First-principles data

Crystal, Case, Theory, Remark, Result
gas-phase DEA reaction e⁻ + NiCl → Ni⁻ + Cl, -, B2GP-PLYP-D3(BJ)//ωB97X-D3(BJ), not checked against measurements; the double hybrid and the other functionals disagree; spin-contaminated; an electronic state is unsure, reaction threshold energy from thermochemistry at 0 K 1.83 eV
second saddle point on the path by which water cleaves the Si–N bond of the SiCN model compound Si(CH3)(OH)2-NHSiH3 in aqueous solution, "3 further explicit waters, in pure water, associative path; at this point: Si-N breaks and 2 H transfers", B3LYP-D4/C-PCM, -, d(Si–N) for the bond to the leaving group 2.023 Å; unsigned wavenumber of the imaginary mode 928 cm⁻¹
short-circuited Al(111)/wurtzite Al0.67Sc0.33N(0001)/Al(111) capacitor, "8 cation planes thick, ordered alloy with zigzag chains of the rarer cation, fcc Al strained to fit the film, abrupt single-domain model, with 1 N added for each outermost cation at its top interface, polarized toward the top interface", PBEsol on r2SCAN+rVV10 geometries, "not checked against measurements; an electrode reconstructed; a band edge is near the Fermi level in r2SCAN+rVV10, so carriers may spill into the film", electric field in the film perpendicular to the interfaces (positive in the polarisation direction) -3.6 MV/cm
the (011) twin boundary in MnP-type NiSi, -, r2SCAN, not checked against measurements, grain boundary energy 0.279 J/m2; interfacial excess volume per unit area 0.04 Å
low-density amorphous structure of InGaZnO4 at 4.75 grams per cubic centimetre, "O atom (bonded to 1 In, 1 Ga and 2 Zn; 3.31 Å from the defect) at interstitial H (charge -1; as H on metal; nearest metals Ga at 1.7 Å, In at 2.0 Å, In at 2.4 Å, In at 3.2 Å and Ga at 3.4 Å)", r2SCAN, "not checked against measurements; a learned potential made the glass; usually not the lowest form at this charge; without the cell's charged background, about 0.2 eV higher per unit of positive charge; with the core hole its sign may differ", "O 1s binding energy shift in the initial-state approximation, relative to the O mean in the pristine film 0.12 eV; initial-state ΔBE(O 1s) vs. the same atom without the defect -0.09 eV"
the fourth transition state in the aqueous cleavage of the Si-O bond of Si(OSiH3)F2-OSiH3 (a cluster model of SiO2) by NH3, "3 further explicit waters, etchant at 1 mol/L, associative path; at this point: Si-O breaks", B3LYP-D4/C-PCM, -, d(Si–O) for the bond to the leaving group 2.776 Å; unsigned wavenumber of the imaginary mode 48 cm⁻¹
"Sb-doped Si3Ge (P-4m2, 0.694% of Si sites substituted, 2.5×10²⁰ cm⁻³)", "ordered alloy, periodic array of neutral dopants, site beside 2 Si and 2 Ge, at the undoped r2SCAN lattice, site symmetry mm2, no spin-orbit coupling", LAK on r2SCAN geometries, "the same calculation in HSE06 missed its lab check; another form is close in energy, and other methods may prefer it; the sampled k-points may miss some valleys", Fermi level relative to the valence band maximum 1.141 eV; electron optical mass 0.447 m_0; unscreened Drude plasma energy 0.880 eV
gas-phase electron-impact dissociative ionization MoOCl4 + e⁻ → O⁺ + MoCl4 + 2e⁻, -, r2SCAN-D4//ωB97X-D3(BJ), not checked against measurements, reaction threshold energy from thermochemistry at 0 K 18.67 eV